Computed values

DFT (r2SCAN) gives an In atom (bonded to 5 O at 2.06 to 2.25 Å) in amorphous In-Zn-O with In:Zn = 5:1 (melt-quench model no. 4, without defects) (remark: such values missed their lab check, which had only other elements; a learned potential made the glass) a ¹¹⁵In NMR quadrupolar coupling parameter C_Q of -235 MHz and an EFG asymmetry parameter η of 0.40.
HSE06 on r²SCAN geometries predicts that an In atom (with a share of the trapped electrons; neighbours O at 2.17, 2.20 and 2.42 Å; nearest metal Ga at 3.08 Å; 2.93 Å from the defect) at interstitial H (charge -1; as a hydroxyl; nearest metals In at 2.6 Å, In at 2.6 Å, Zn at 2.8 Å, In at 2.9 Å and Zn at 3.1 Å) in amorphous In-Ga-Zn oxide (In:Ga:Zn = 2:1:2) (remark: such values missed their lab check, which had only other elements; a learned potential made the glass; it may ionize in a larger cell; metals trap two of the electrons, and in HSE06 such forms are almost never as stable as charge +1) has a ¹¹⁵In NMR quadrupolar coupling parameter C_Q of -320 MHz and an EFG asymmetry parameter η of 0.65.
HSE06 on r²SCAN geometries gives an In atom (bonded to 6 O; 3.61 Å from the defect) at an O vacancy holding one H (charge -1; as H on metal; the missing O was bonded to 1 In, 1 Ga and 1 Zn; nearest metals In at 1.9 Å, Ga at 2.0 Å, Zn at 2.4 Å, In at 2.5 Å and Ga at 3.0 Å) in amorphous InGaZnO_x (In/Ga/Zn molar ratio 3/2/1) (remark: such values missed their lab check, which had only other elements; a learned potential made the glass; it may ionize in a larger cell; metals trap two of the electrons, and in HSE06 such forms are almost never as stable as charge +1; includes a lasting rearrangement of the glass) a ¹¹⁵In NMR quadrupolar coupling parameter C_Q of 167 MHz.
HSE06 on r²SCAN geometries gives an In atom (neighbours O at 2.10, 2.13, 2.14 and 2.18 Å; H at 1.92 Å; nearest metal In at 3.16 Å; 1.92 Å from the defect) at an O vacancy holding one H (charge +1; as H on metal; the missing O was bonded to 3 In and 1 Zn; nearest metals In at 2.2 Å, In at 2.3 Å, Zn at 2.5 Å, In at 2.6 Å and Ga at 3.3 Å) in amorphous InGaZnO_x (In/Ga/Zn molar ratio 4/1/1) (remark: such values missed their lab check, which had only other elements; a learned potential made the glass) a ¹¹⁵In NMR quadrupolar coupling parameter C_Q of 306 MHz and an EFG asymmetry parameter η of 0.38.
DFT (r2SCAN) gives an In atom (bonded to 6 O; 3.88 Å from the defect) at interstitial H (charge -1; as H on metal; nearest metals Zn at 1.6 Å, Zn at 1.7 Å, In at 2.9 Å, In at 3.3 Å and Zn at 3.6 Å) in amorphous In-Zn oxide (In:Zn = 2:1) (remark: such values missed their lab check, which had only other elements; a learned potential made the glass; usually not the lowest form at this charge; includes a lasting rearrangement of the glass) a ¹¹⁵In NMR quadrupolar coupling parameter C_Q of 111 MHz and an EFG asymmetry parameter η of 0.32.
DFT (r2SCAN) gives an In atom (bonded to 5 O and 1 H; to 5 O without the defect; 2.07 Å from the defect) at an O vacancy holding two H (charge 0; as two H on metals; the missing O was bonded to 3 In and 1 Zn; nearest metals Zn at 1.9 Å, In at 2.1 Å, In at 2.2 Å, In at 2.8 Å and In at 3.0 Å) in amorphous In-Zn-O with In:Zn = 1:1 (remark: such values missed their lab check, which had only other elements; a learned potential made the glass) a ¹¹⁵In NMR quadrupolar coupling parameter C_Q of -122 MHz and an EFG asymmetry parameter η of 0.68.
DFT (r2SCAN) gives an In atom (bonded to 5 O at 2.02 to 2.32 Å) in amorphous InGaZnO_x (In/Ga/Zn molar ratio 10/1/1) (melt-quench model no. 7, without defects) (remark: such values missed their lab check, which had only other elements; a learned potential made the glass) a ¹¹⁵In NMR quadrupolar coupling parameter C_Q of 239 MHz and an EFG asymmetry parameter η of 0.61.
DFT (r2SCAN) predicts that an In atom (neighbours O at 2.11, 2.14, 2.16, 2.24, 2.34 and 2.36 Å; nearest metal Ga at 3.14 Å; 3.28 Å from the defect) at interstitial H (charge +1; as a hydroxyl; nearest metals Ga at 2.3 Å, Ga at 2.5 Å, In at 2.8 Å, Ga at 2.8 Å and In at 3.3 Å) in amorphous In-Ga oxide (In:Ga = 1:5) (remark: such values missed their lab check, which had only other elements; a learned potential made the glass; includes a lasting rearrangement of the glass) has a ¹¹⁵In NMR quadrupolar coupling parameter C_Q of 248 MHz and an EFG asymmetry parameter η of 0.76.
DFT (r2SCAN) gives an In atom (bonded to 4 O and 1 H; to 5 O without the defect; 1.85 Å from the defect) at an O vacancy holding one H (charge -1; as H on metal; the missing O was bonded to 2 In, 1 Ga and 1 Zn; nearest metals In at 1.8 Å, Zn at 1.9 Å, Ga at 2.3 Å, In at 2.6 Å and Zn at 3.0 Å) in amorphous InGaZnO4 (remark: such values missed their lab check, which had only other elements; a learned potential made the glass; it may ionize in a larger cell; metals trap two of the electrons, and in HSE06 such forms are almost never as stable as charge +1; the sign means little, as η is near 1) a ¹¹⁵In NMR quadrupolar coupling parameter C_Q of 198 MHz and an EFG asymmetry parameter η of 0.97.
LAK on r²SCAN geometries gives an In atom (bonded to 6 O; 3.74 Å from the defect) at an O vacancy (charge +2; the missing O was bonded to 2 In and 2 Ga; nearest metals Ga at 2.4 Å, In at 2.5 Å, Ga at 2.6 Å, In at 2.9 Å and In at 3.6 Å) in amorphous InGaZnO_x (In/Ga/Zn molar ratio 2/3/1) (remark: such values missed their lab check, which had only other elements; a learned potential made the glass; the sign means little, as η is near 1) a ¹¹⁵In NMR quadrupolar coupling parameter C_Q of 291 MHz.
HSE06 on r²SCAN geometries gives an In atom (with a share of the trapped electrons; neighbours O at 2.07, 2.19, 2.24 and 2.32 Å; nearest metal Ga at 2.61 Å; 3.93 Å from the defect) at interstitial H (charge -1; as a hydroxyl; nearest metals Ga at 2.3 Å, Ga at 2.4 Å, Ga at 2.6 Å, Ga at 2.7 Å and Ga at 2.8 Å) in amorphous InGaZnO_x (In/Ga/Zn molar ratio 1/4/1) (remark: such values missed their lab check, which had only other elements; a learned potential made the glass; metals trap two of the electrons, and in HSE06 such forms are almost never as stable as charge +1; includes a lasting rearrangement of the glass) a ¹¹⁵In NMR quadrupolar coupling parameter C_Q of 236 MHz and an EFG asymmetry parameter η of 0.86.
HSE06 on r²SCAN geometries gives an In atom (bonded to 5 O and 1 H; to 6 O without the defect; 2.04 Å from the defect) at an O vacancy holding two H (charge +2; as one H on metal and a hydroxyl; the missing O was bonded to 3 In; nearest metals In at 2.2 Å, In at 2.3 Å, In at 2.4 Å, In at 3.2 Å and In at 3.2 Å) in In2O3 (amorphous) (remark: such values missed their lab check, which had only other elements; a learned potential made the glass; the sign means little, as η is near 1) a ¹¹⁵In NMR quadrupolar coupling parameter C_Q of 140 MHz.
HSE06 on r²SCAN geometries predicts that an In atom (bonded to 6 O; 3.39 Å from the defect) at an O vacancy (charge 0; the missing O was bonded to 1 In and 2 Ga; nearest metals In at 1.5 Å, Ga at 1.6 Å, Ga at 2.4 Å, Zn at 2.7 Å and In at 3.4 Å) in amorphous In-Ga-Zn oxide (In:Ga:Zn = 3:1:1) (remark: such values missed their lab check, which had only other elements; a learned potential made the glass) has a ¹¹⁵In NMR quadrupolar coupling parameter C_Q of 169 MHz.
LAK on r²SCAN geometries gives an In atom (bonded to 5 O and 1 H; to 6 O without the defect; 2.37 Å from the defect) at an O vacancy with one H 2.5 Å away (charge -1; as H on metal; the missing O was bonded to 1 In and 3 Zn; the metals nearest to the vacant site are In at 1.6 Å, Zn at 1.8 Å, Zn at 1.8 Å, Zn at 2.1 Å and In at 3.4 Å) in amorphous In-Zn-O with In:Zn = 1:2 (remark: such values missed their lab check, which had only other elements; a learned potential made the glass; it may ionize in a larger cell; metals trap two of the electrons, and in HSE06 such forms are almost never as stable as charge +1) a ¹¹⁵In NMR quadrupolar coupling parameter C_Q of 276 MHz.
LAK on r²SCAN geometries predicts that an In atom (bonded to 5 O; 3.62 Å from the defect) at an O vacancy holding one H (charge +1; as H on metal; the missing O was bonded to 3 In and 1 Ga; nearest metals Ga at 1.9 Å, In at 2.1 Å, In at 2.3 Å, In at 2.7 Å and In at 3.6 Å) in amorphous In-Ga-O with In:Ga = 1:2 (remark: such values missed their lab check, which had only other elements; a learned potential made the glass) has a ¹¹⁵In NMR quadrupolar coupling parameter C_Q of 192 MHz.
DFT (r2SCAN) gives an In atom (bonded to 5 O; 3.96 Å from the defect) at an O vacancy with one H 3.7 Å away (charge -1; as H on metal; the missing O was bonded to 1 In and 2 Ga; the metals nearest to the vacant site are In at 1.5 Å, In at 2.0 Å, In at 2.4 Å, In at 3.3 Å and Ga at 3.3 Å) in amorphous In-Ga-O with In:Ga = 1:1 (remark: such values missed their lab check, which had only other elements; a learned potential made the glass; it may ionize in a larger cell; metals trap two of the electrons, and in HSE06 such forms are almost never as stable as charge +1; the sign means little, as η is near 1) a ¹¹⁵In NMR quadrupolar coupling parameter C_Q of 321 MHz and an EFG asymmetry parameter η of 0.92.
DFT (r2SCAN) predicts that an In atom (bonded to 6 O; to 5 O without the defect; 3.33 Å from the defect) at an O vacancy with one H 3.1 Å away (charge -1; as H on metal; the missing O was bonded to 1 Ga and 2 Zn; the metals nearest to the vacant site are Zn at 1.6 Å, Ga at 1.6 Å, Zn at 2.2 Å, Zn at 2.6 Å and In at 3.3 Å) in amorphous InGaZnO_x (In/Ga/Zn molar ratio 2/1/1) (remark: such values missed their lab check, which had only other elements; a learned potential made the glass; the structure isn't a minimum in HSE06; it may ionize in a larger cell; metals trap two of the electrons, and in HSE06 such forms are almost never as stable as charge +1; the sign means little, as η is near 1) has a ¹¹⁵In NMR quadrupolar coupling parameter C_Q of -171 MHz and an EFG asymmetry parameter η of 0.94.
DFT (r2SCAN) gives an In atom (bonded to 5 O; to 7 O without the defect; 2.63 Å from the defect) at an O vacancy (charge +2; the missing O was bonded to 2 In, 1 Ga and 1 Zn; nearest metals In at 2.0 Å, Ga at 2.1 Å, In at 2.6 Å, Zn at 2.8 Å and Zn at 3.2 Å) in amorphous InGaZnO_x (In/Ga/Zn molar ratio 3/1/2) (remark: such values missed their lab check, which had only other elements; a learned potential made the glass; includes a lasting rearrangement of the glass) a ¹¹⁵In NMR quadrupolar coupling parameter C_Q of 286 MHz and an EFG asymmetry parameter η of 0.33.
HSE06 on r²SCAN geometries predicts that an In atom (bonded to 6 O; 3.78 Å from the defect) at an O vacancy (charge 0; the missing O was bonded to 1 Ga and 3 Zn; nearest metals Ga at 1.6 Å, Zn at 1.7 Å, Zn at 1.9 Å, Zn at 2.4 Å and Zn at 3.4 Å) in amorphous InGaZnO_x (In/Ga/Zn molar ratio 2/1/3) (remark: such values missed their lab check, which had only other elements; a learned potential made the glass) has a ¹¹⁵In NMR quadrupolar coupling parameter C_Q of -344 MHz.
HSE06 on r²SCAN geometries gives an In atom (bonded to 5 O; 3.21 Å from the defect) at an O vacancy holding one H (charge -1; as H on metal; the missing O was bonded to 2 In and 1 Ga; nearest metals Ga at 1.9 Å, In at 2.1 Å, In at 2.3 Å, In at 3.2 Å and Ga at 3.3 Å) in amorphous In-Ga oxide (In:Ga = 2:1) (remark: such values missed their lab check, which had only other elements; a learned potential made the glass; metals trap two of the electrons, and in HSE06 such forms are almost never as stable as charge +1) a ¹¹⁵In NMR quadrupolar coupling parameter C_Q of -172 MHz.